Simulation summary

hexagonal GeRu6Si2 (space group P-62m)
functional: HSE06 hybrid DFT
volume per atom: 13.5 A^3/atom

tetragonal HfLuNZr2 (space group P4/mmm)
functional: r2SCAN meta-GGA
volume per atom: 19.3 A^3/atom

orthorhombic H2KPdRb (space group Cmcm)
functional: DFT (PBEsol)
volume per atom: 21.5 A^3/atom

IrCu (space group P4/nmm)
functional: DFT (PBEsol)
volume per atom: 12.8 A^3/atom

WGe2 (space group I4/mmm)
functional: r2SCAN meta-GGA
volume per atom: 15.1 A^3/atom

monoclinic Pd5Ta (space group C2/m)
functional: r2SCAN meta-GGA
volume per atom: 15.1 A^3/atom

W2Nb2GeSi7 (space group P4mm)
functional: DFT (PBEsol)
volume per atom: 14.1 A^3/atom

BaNi2Cd (space group R-3m)
functional: DFT-LDA
volume per atom: 21.3 A^3/atom

orthorhombic BePb4S5 (space group Immm)
functional: r2SCAN meta-GGA
volume per atom: 23.9 A^3/atom

hexagonal C3Ca3Se (space group P-6m2), biaxially strained by -1% in the (0001) plane
functional: PET-MAD-S 1.6+D3(BJ) (machine-learned potential)
volume per atom: 18.4 A^3/atom

LaTi2Mn3 (space group P4/mmm)
functional: r2SCAN meta-GGA
remark: doubtful
volume per atom: 18.9 A^3/atom

rhombohedral As5In7P2 (space group R3m)
functional: r²SCAN+D3(BJ)-ATM
volume per atom: 27.4 A^3/atom